When triclinic Bi2FeTiO6 [P1, #1] is calculated with r2SCAN+U, the electron effective mass at 19° from [011] is 0.68 m_0, the electron effective mass at 18° from [01−1] is 0.91 m_0 and the electron effective mass at 26° from the normal to the bc plane is 1.9 m_0. When Na3Sm2TmS6 [C2/m] is calculated with r2SCAN meta-GGA, the electron effective mass along a is 0.50 m_0, the effective electron mass in the b direction is 0.50 m_0 and the me* (⊥ ab) is 0.72 m_0. We ran r2SCAN meta-GGA on orthorhombic Ca3CrN4 [Pmn21, #31] and found that its effective electron mass in the b direction is 2.3 m_0, its electron effective mass along c is 2.4 m_0 and its electron effective mass along a is 12 m_0. When orthorhombic K3ScMo3O12 [Pca21, #29] is calculated with r2SCAN meta-GGA, the electron effective mass along c is 4.0 m_0, the electron effective mass along a is 4.3 m_0 and the effective electron mass in the b direction is 17 m_0.